| Compound | Case | Theory | Remark | Result |
|---|---|---|---|---|
| GaN | Sc(Ga)-H(i) complex, total magnetic moment 1 μB for q = 0 and 0 μB for q = -1 | DD-r2SCAN + one-dimensional multiphonon theory with HSE06 coupling | one charge is never the lowest (negative U); the pair isn't bound at some charges; from an extrapolated curve; other routes probably dominate; such values missed their lab check badly, and real capture can be far faster | hole capture cross section by direct multiphonon emission at 300 K for the defect in charge state -1 1.2e-17 cm² |
| Σ27 (552)[1-10] symmetric tilt grain boundary in CsCl-type RhAl | - | RPBE | not checked against measurements | specific grain boundary energy 1.436 J/m2 |